{"compound": "RuFe₃Cd₄", "space_group": "P4/mmm, #123", "method": "PBEsol+DMFT", "maximum long-time d-shell magnetic moment in the paramagnetic phase [μB]": 2.474, "maximum equal-time d-shell moment [μB]": 2.640}
{"compound": "FeCoGa", "space_group": "P3m1, #156", "system": "in the unit cell of FeCoAl", "method": "PBEsol+DMFT", "maximum long-time d-shell magnetic moment in the paramagnetic phase [μB]": 2.381, "maximum equal-time d-shell moment [μB]": 2.639}